First-principles data

compound, symmetry, method, result
NaMnO2, Pmmn, r²SCAN linear response, spin-wave bandwidth (linear response) 52 meV; θ_CW (linear response) -411 K; magnon velocity v_m calculated by the linear-response method 24.0 km/s
BaReO3, Pm-3m, r²SCAN linear response, spin-wave bandwidth (linear response) 348 meV; θ_CW (linear response) -1110 K; magnon velocity v_m calculated by the linear-response method 122.1 km/s; mean-field Néel temperature T_N from linear-response theory 1459 K